Computed values

magnesium- and titanium-codoped wurtzite GaN, with 16.7% and 16.7% of cation sites occupied, respectively, (0001)-oriented film at 0% biaxial strain, single Ga32Mg8Ti8N48 special quasirandom structure | PBEsol (remark: not checked against measurements) | thickness-extensional coupling factor squared, k_t²: 3.9 %
wurtzite AlN with 25% Sc on the cation sublattice, (0001)-oriented film at +1% biaxial strain, single Al36Sc12N48 special quasirandom structure | r2SCAN (remark: the same calculation in r2SCAN+rVV10 missed its lab check) | thickness-extensional coupling factor squared, k_t²: 19.6 %
beryllium- and titanium-codoped wurtzite AlN, with 16.7% and 16.7% of cation sites occupied, respectively, fully relaxed, single Al32Be8Ti8N48 SQS | LDA (remark: the same calculation in r2SCAN+rVV10 missed its lab check) | thickness-extensional coupling factor squared, k_t²: 18.3 %
wurtzite Ga0.75Sc0.25N with 8.33% B on the cation sublattice, fully relaxed, single Ga32Sc12B4N48 SQS | r²SCAN+rVV10 (remark: not checked against measurements) | thickness-extensional coupling factor squared, k_t²: 7.5 %
wurtzite GaN with Li on 2.08% of the cation sites and Si on 4.17% of the cation sites, stress-free, one quasi-random Ga45Si2LiN48 cell | LDA (remark: not checked against measurements) | thickness-extensional coupling factor squared, k_t²: 1.8 %
wurtzite AlN with Lu on 41.7% of the cation sites, stress-free, one quasi-random Al28Lu20N48 cell | r2SCAN (remark: the same calculation in r2SCAN+rVV10 missed its lab check) | thickness-extensional coupling factor squared, k_t²: 18.1 %
zinc- and silicon-codoped wurtzite AlN, with 16.7% and 16.7% of cation sites occupied, respectively, (0001)-oriented film at -1% biaxial strain, single Al32Zn8Si8N48 special quasirandom structure | r2SCAN (remark: the same calculation in r2SCAN+rVV10 missed its lab check) | thickness-extensional coupling factor squared, k_t²: 2.7 %
wurtzite AlN with Zn on 8.33% of the cation sites and O on 8.33% of the anion sites, stress-free, one quasi-random Al44Zn4N44O4 cell | r²SCAN+rVV10 (remark: this method missed its lab check) | thickness-extensional coupling factor squared, k_t²: 6.5 %
zinc- and niobium-codoped wurtzite GaN, with 33.3% and 16.7% of cation sites occupied, respectively, fully relaxed, single Ga24Zn16Nb8N48 SQS | r2SCAN (remark: not checked against measurements) | thickness-extensional coupling factor squared, k_t²: 4.7 %
wurtzite AlN with 50% Lu on the cation sublattice, fully relaxed, single Al24Lu24N48 SQS | r²SCAN+rVV10 (remark: this method missed its lab check) | thickness-extensional coupling factor squared, k_t²: 26.1 %
wurtzite GaN with Ca on 8.33% of the cation sites and Si on 8.33% of the cation sites, (0001) film at +2% biaxial strain, one quasi-random Ga40Ca4Si4N48 cell | r2SCAN (remark: not checked against measurements) | thickness-extensional coupling factor squared, k_t²: 3.5 %
strontium- and tin-codoped wurtzite GaN, with 12.5% and 12.5% of cation sites occupied, respectively, fully relaxed, single Ga36Sr6Sn6N48 SQS | HSE06 (remark: not checked against measurements) | thickness-extensional coupling factor squared, k_t²: 2.0 %
wurtzite AlN doped with Ge (12.5% of cation sites), charge-compensated by cation vacancies (4.17% of cation sites), fully relaxed, single Al40Ge6N48 SQS | HSE06 (remark: the same calculation in r2SCAN+rVV10 missed its lab check) | thickness-extensional coupling factor squared, k_t²: 6.8 %
wurtzite AlN with 8.33% La on the cation sublattice, (0001)-oriented film at +2% biaxial strain, single Al44La4N48 special quasirandom structure | LDA (remark: the same calculation in r2SCAN+rVV10 missed its lab check) | thickness-extensional coupling factor squared, k_t²: 13.0 %
wurtzite Zn0.67Mg0.33O with 4.17% Sr on the cation sublattice, fully relaxed, single Zn30Mg16Sr2O48 SQS | PBEsol (remark: not checked against measurements) | thickness-extensional coupling factor squared, k_t²: 13.0 %
wurtzite Al0.67Sc0.33N doped with Ca on 6.25% of cation sites and charge-compensated by vacancies on 2.08% of the N sites, fully relaxed, single Al29Sc16Ca3N47 SQS | HSE06 (remark: the same calculation in r2SCAN+rVV10 missed its lab check) | thickness-extensional coupling factor squared, k_t²: 20.9 %
wurtzite Al0.75Sc0.25N doped with Zr (18.8% of cation sites), charge-compensated by cation vacancies (6.25% of cation sites), fully relaxed, single Al24Sc12Zr9N48 SQS | PBEsol (remark: the same calculation in r2SCAN+rVV10 missed its lab check) | thickness-extensional coupling factor squared, k_t²: 25.2 %
wurtzite Al0.75Sc0.25N with 12.5% B on the cation sublattice, fully relaxed, single Al30Sc12B6N48 SQS | PBEsol (remark: the same calculation in r2SCAN+rVV10 missed its lab check) | thickness-extensional coupling factor squared, k_t²: 24.6 %
wurtzite AlN with Mg on 8.33% of the cation sites and Hf on 8.33% of the cation sites, (0001) film at +2% biaxial strain, one quasi-random Al40Mg4Hf4N48 cell | PBEsol (remark: the same calculation in r2SCAN+rVV10 missed its lab check) | thickness-extensional coupling factor squared, k_t²: 21.4 %
wurtzite AlN with 25% Sb on the cation sublattice, fully relaxed, single Al36Sb12N48 SQS | HSE06 (remark: the same calculation in r2SCAN+rVV10 missed its lab check) | thickness-extensional coupling factor squared, k_t²: 0.2 %
wurtzite AlN with B on 8.33% of the cation sites, (0001) film at +3% biaxial strain, one quasi-random Al44B4N48 cell | LDA (remark: the same calculation in r2SCAN+rVV10 missed its lab check) | thickness-extensional coupling factor squared, k_t²: 16.9 %
calcium- and hafnium-codoped wurtzite Al0.67Sc0.33N, with 2.08% and 2.08% of cation sites occupied, respectively, fully relaxed, single Al30Sc16HfCaN48 SQS | PBEsol (remark: the same calculation in r2SCAN+rVV10 missed its lab check) | thickness-extensional coupling factor squared, k_t²: 25.6 %
wurtzite Al0.75Sc0.25N with La on 8.33% of the cation sites, (0001) film at +1% biaxial strain, one quasi-random Al32Sc12La4N48 cell | r2SCAN (remark: the same calculation in r2SCAN+rVV10 missed its lab check) | thickness-extensional coupling factor squared, k_t²: 16.5 %
wurtzite Al0.75Sc0.25N with substitutional Hf (4.17% of cations) and substitutional C (4.17% of anions), fully relaxed, single Al34Sc12Hf2C2N46 SQS | LDA (remark: the same calculation in r2SCAN+rVV10 missed its lab check) | thickness-extensional coupling factor squared, k_t²: 23.4 %